First-principles data

According to PBEsol+D3(BJ), orthorhombic BeSiN2 (space group Pna21) (remark: doubtful: it includes the strain energy of another functional's geometry) has a formation energy of -1.38 eV atom⁻¹.

At the PET-OMat-S (machine-learned potential) level, Ti$_2$FeIr$_2$PdAl$_2$ (space group P$\bar{4}$m2) shows a formation energy of -0.83 eV atom⁻¹.

At the PBEsol level, Ba$_2$ZnF$_6$ (space group I4/mmm) shows a formation energy of -3.38 eV atom⁻¹.

According to PBEsol, Sr3RuFe2Se9 (space group P-3m1) (remark: doubtful) has a formation energy of -0.66 eV atom⁻¹.

At the r2SCAN level, YCu$_2$BiO$_2$Se$_2$ (space group Cm) shows a formation energy of -1.48 eV atom⁻¹.

At the RPA@r2SCAN level, TiTcNiAl (space group F$\bar{4}$3m) shows a formation energy of -0.55 eV atom⁻¹.

At the LDA level, Ca$_2$CdSb$_2$ (space group Cmc2$_1$) (remark: doubtful: it includes the strain energy of another functional's geometry) shows a formation energy of -0.83 eV atom⁻¹.

At the RPA@r2SCAN level, BiInSe$_3$ (space group R3m) shows a formation energy of -0.52 eV atom⁻¹.